Simulation summary

amorphous Ga-Zn oxide (Ga:Zn = 1:1), O atom (bonded to 3 Ga at 1.84 to 1.99 Å), defect-free, quenched sample 7 / HSE06 on r2SCAN geometries (remark: such values missed their lab check; a learned potential made the glass) / C_Q(¹⁷O) 4.24 MHz
a-InGaO (In:Ga = 2:1), O atom (bonded to 2 In and 2 Ga at 1.89 to 2.56 Å), no defects, quench #7 / r²SCAN (remark: such values missed their lab check; a learned potential made the glass) / C_Q(¹⁷O) -1.18 MHz / electric-field-gradient (EFG) asymmetry η 0.39
a-InGaO (In:Ga = 1:2), O atom (bonded to 3 Ga; 3.17 Å from the defect) at an O vacancy (charge +2; the missing O was bonded to 3 Ga; nearest metals Ga at 1.9 Å, Ga at 2.2 Å, Ga at 2.6 Å, In at 2.8 Å and Ga at 3.1 Å) / HSE06 on r2SCAN geometries (remark: such values missed their lab check; a learned potential made the glass; includes a lasting rearrangement of the glass) / C_Q(¹⁷O) 4.99 MHz
amorphous In-Ga-Zn oxide (In:Ga:Zn = 1:4:1), O atom (bonded to 2 In and 1 Ga; 2.91 Å from the defect) at interstitial H (charge -1; as H on metal; nearest metals Ga at 1.5 Å, Ga at 2.6 Å, Ga at 2.6 Å, In at 2.9 Å and Zn at 3.2 Å) / LAK on r2SCAN geometries (remark: such values missed their lab check; a learned potential made the glass; usually not the lowest form at this charge; includes a lasting rearrangement of the glass) / C_Q(¹⁷O) 5.01 MHz